Simulation summary

When MnLiNa2As2 in #72 is calculated with r2SCAN, the theoretical density is 3.44 g/cm^3, the decomposition energy ΔEd (compound minus competing phases) is 24 meV per atom, the cohesive energy of the solid is 2.76 eV atom⁻¹ and the N(EF) is 0.22 per eV per atom.
We ran r2SCAN on MoSiO5 in #85 and found that its bulk modulus K is 40 GPa.
We ran a test of r2SCAN's magnetic order (no splitting calculated) on CrInO3 in #161 (remark: not an altermagnet) and found that its mean AM spin splitting at the HSE06 level is 0.000 eV.
We ran r2SCAN on ScGaHfO5 in P2/m and found that its formation energy per atom is -3.3 eV atom⁻¹.
We ran r2SCAN on AlCo7 in #187 and found that its theoretical density is 8.34 g/cm^3, its decomposition energy ΔEd (compound minus competing phases) is 99 meV per atom, its cohesive energy of the solid is 4.62 eV atom⁻¹ and its N(EF) is 0.78 per eV per atom.
When MoCu2O5 in #14 is calculated with r2SCAN+U, the energy by which the lowest altermagnetic ordering is favored over its best non-AM competitor is -1.6 meV per magnetic atom.
When Ni4CoGeTe2 in #160 is calculated with r2SCAN, the bulk modulus K is 90 GPa.
We ran r2SCAN+U on ZnCuO2 in #33 and found that its theoretical density is 5.87 g/cm^3 and its decomposition energy ΔEd (compound minus competing phases) is 149 meV per atom.
When RhSiSb in #12 is calculated with r2SCAN+rVV10, the total magnetic moment per atom is 0.0 μB/atom.
We ran r2SCAN+rVV10 on BiNb2O7 in P21/c and found that its theoretical density is 6.25 g/cm^3, its decomposition energy ΔEd (compound minus competing phases) is 40 meV per atom and its cohesive energy of the solid is 6.00 eV atom⁻¹.
When K2Ba10Ca2Ni7O27 in C2 is calculated with r2SCAN, the V/N is 15 A^3/atom.
When TaSb7Se13 in #160 (nonmagnetic calculation) is calculated with r2SCAN+rVV10, the formation energy per atom is -0.3 eV atom⁻¹.